antipolar orthorhombic Pbca ZrO₂ with an uncompensated oxygen-vacancy concentration of 3.12% of O sites, in-plane lattice fixed to that of the (001)-oriented polar phase under 0% biaxial strain, own lowest-energy orientation, Zr₃₂O₆₂ supercell
functional: r2SCAN+rVV10
effective coordination number of Zr: 6.6
mean bond length of Zr: 2.147 Å
effective coordination number of O: 3.4
mean bond length of O: 2.145 Å